Calculated properties

compound, symmetry, theory, remark, ω_max(Γ) [cm⁻¹]
Pt3Au5, Cmmm, PET-MAD-S 1.6 (machine-learned potential), doubtful: it relaxed to a cell whose proportions differ from the given one's by over 8%; without LO-TO splitting, 156
FeAsP, P2/m, DFT-PBEsol, without LO-TO splitting, 428
Cd4Hg6TeS3Se6, Pm, MACE-MPA-0 (machine-learned potential), without LO-TO splitting, 243
V2Mo3, R-3m, MACE-MPA-0 (machine-learned potential), without LO-TO splitting, 259
VRuCo2, P4/mmm, PET-OMat-S (machine-learned potential), without LO-TO splitting, 241
SrRu2Sn2, I4/mmm, MACE-MPA-0 (machine-learned potential), without LO-TO splitting, 216
CaPdSe2O6, C2/c, SevenNet-l3i5 (machine-learned potential), without LO-TO splitting, 812
ZrS2I2, P-1, SevenNet-0+D3(BJ) (machine-learned potential), without LO-TO splitting, 492
Fe4PtPd2Ni3, P4mm, DFT-PBEsol, without LO-TO splitting, 283
MnPd2Co3, C2/m, DFT-HSE06, without LO-TO splitting, 245
hcp Au, P63/mmc, DFT-PBEsol, without LO-TO splitting, 145
Pt5CuP, P4/mmm, DFT (LDA), without LO-TO splitting, 366